* C6H8O4 (P-1, triclinic): r2SCAN+rVV10 elastic constant (C45) -2.6 GPa, elastic constant (C46) 0.7 GPa, elastic constant (C56) -1.7 GPa
* LiMgPSe4 (I-4, tetragonal): r2SCAN+rVV10 hole mass (in the ab plane) 1.2 m_e, hole mass (along c) 1.4 m_e
* RbCuCl4 (P2_1/c, monoclinic): r2SCAN r2SCAN gap without the coupling 0.95 eV
* BaCuRuO5 (C2/c, monoclinic): r2SCAN+U plasma frequency 0.58 eV, rms Fermi velocity 0.84 ×10⁵ m/s, resistivity times mean free path 141 ×10⁻¹⁶ Ω m², lowest plasma frequency 0.43 eV, highest plasma frequency 0.73 eV, resistivity times mean free path along best axis 107 ×10⁻¹⁶ Ω m²
* TiV3O8 (P1, triclinic): r2SCAN+U formation energy -2.7 eV per atom
* Na2PrHoS4 (P2/m, monoclinic): r2SCAN shifted to the HSE06 gap (remark: 4f levels left out) onset of direct absorption at 1 per μm 3.66 eV, calculated onset above band gap 0.58 eV, onset of direct absorption at 10 per μm 3.82 eV, direct absorption at 589 nm 0.00 per μm, efficiency of an ideal solar cell 0.5 μm thick by direct absorption 1.1 %
* LaEuIr2B2N2 (P4mm, tetragonal): r2SCAN interband ε2 (3 eV) 8.4, interband ε2 (5 eV) 7.3
* Ba2Pd6SnSb (C2/m, monoclinic): r2SCAN bulk modulus 68 GPa